r²SCAN (VASP) gives La on Ag's site at the coherent twin boundary on (111) in Ag (Fm-3m) (remark: not checked against measurements) a segregation energy at the site closest to the fault plane (negative = bound) of -0.023 eV and an E$_{seg}$ at the most stable site near the fault, negative for binding of -0.024 eV. r2SCAN meta-GGA gives copper on a hafnium site at a coherent twin boundary on (111) passing through the cation plane in HfN (Fm$\bar{3}$m, no. 225) (remark: not checked against measurements; the reference site may not be converged; a lower structure may be missing) a segregation energy at the site closest to the fault plane (negative = bound) of 0.988 eV, an E$_{seg}$ at the most stable site near the fault, negative for binding of 0.119 eV and a change in fault energy per 1% of sites, estimated for a dilute random solid solution of 21.5 mJ/m². RPBE on rescaled rev-vdW-DF2 geometries predicts that substitutional Ru on one Al site 2.9 Å below the Al-terminated NiAl(100) surface (remark: the same calculation in rev-vdW-DF2 missed its lab check on pure metals) has an E$_{segr}$ from a like site at 5.7 Å depth to this site (negative if exothermic) of -0.69 eV. r²SCAN+rVV10 on rescaled rev-vdW-DF2 geometries predicts that Nb in place of one Ni atom in the top plane of the Ni-terminated δ-Ni2Si(100) surface (axes b < a < c) (remark: the same calculation in rev-vdW-DF2 missed its lab check on pure metals) has an E$_{segr}$ from a like site at 4.4 Å depth to this site (negative if exothermic) of -0.03 eV. r2SCAN meta-GGA gives Al on Ti's site at the I2 stacking fault on (0001) in Ti (P63/mmc) (remark: not checked against measurements; this method probably overstates the magnetism) a segregation energy at the site closest to the fault plane (negative = bound) of -0.206 eV. r²SCAN (VASP) predicts that substitutional O on the Ge site at the (111) intrinsic stacking fault in Ge (Fd$\bar{3}$m, no. 227) (charge state 0) (remark: not checked against measurements) has a segregation energy at the site closest to the fault plane (negative = bound) of -0.135 eV and a change in fault energy per 1% of sites, estimated for a dilute random solid solution of -6.9 mJ/m². r²SCAN+rVV10 on rescaled rev-vdW-DF2 geometries predicts that Zr in place of one Si atom 3.0 Å below the Co/Si-terminated CoSi(100) surface (remark: the same calculation in rev-vdW-DF2 missed its lab check on pure metals; the slab may have a lower magnetic state) has an E$_{segr}$ from a like site at 4.4 Å depth to this site (negative if exothermic) of -0.21 eV.